According to r²SCAN, the recoil ejection of Cl from the surface of hydroxylated monoclinic HfO2(001), with 7.6 bridging OH per nm², then modified (added HCl: 0.9 per nm²) (outermost Cl atom with 1 Cl-Hf bond to the surface, recoil along the outward surface normal, 1.06 nm² cell, 0 K) has a Cl–Hf distance (bond to the surface, before recoil) of 2.62 angstrom, a q(Cl) of the kicked atom (Bader partitioning, before recoil) of -0.74 e and an average net atomic charge (Bader) per Hf atom bonded to it before the recoil is applied of 2.63 e.